Q: What does DFT-HSE06 give for a nearest-neighbor C(O)–Sn(Hf) pair in m-HfO2 (charge -1, spin 1/2, on the O site with 4 Hf at a mean 2.20 Å, about C1 symmetry, nucleus: Hf with 6 O at 2.03 to 2.28 Å and 1 C at 2.24 Å, 2.24 Å from the atom with the most spin) (remark: this charge is never the stable one; the isotropic part lacks core polarization)?
A: The principal ¹⁷⁷Hf hyperfine value (smallest in size) is 56.2 MHz, the principal ¹⁷⁷Hf hyperfine value (middle in size) is 58.4 MHz and the principal ¹⁷⁷Hf hyperfine value (largest in size) is 81.5 MHz.